formula & system & method & remark & MTCS at 100 eV [Å²] \\
\hline
free pair of neutral rhenium and iridium atoms & CM-frame energies, classical scattering off the repulsive wall of the lowest electronic state found & scalar-relativistic MP2 & not checked against measurements; less sure, as one determinant describes the pair poorly; far from CCSD(T), as second order isn't enough & 5.18 \\